First-principles data

- amorphous In-Ga-Zn oxide (In:Ga:Zn = 2:1:3), O atom (bonded to 3 In and 1 Zn at 2.05 to 2.24 Å), defect-free, quenched sample 5: r2SCAN with semicore states (remark: such values missed their lab check; a learned potential made the glass) NQCC C_Q for ¹⁷O -2.16 MHz
- amorphous Ga-Zn oxide (Ga:Zn = 2:1), O atom (bonded to 2 Ga and 1 Zn; 3.95 Å from the defect) at interstitial H (charge -1; as a hydroxyl; nearest metals Zn at 2.3 Å, Ga at 2.4 Å, Zn at 2.9 Å, Ga at 2.9 Å and Ga at 3.1 Å): LAK on r2SCAN geometries (remark: such values missed their lab check; a learned potential made the glass; metals trap two of the electrons; includes a lasting rearrangement of the glass) NQCC C_Q for ¹⁷O 5.42 MHz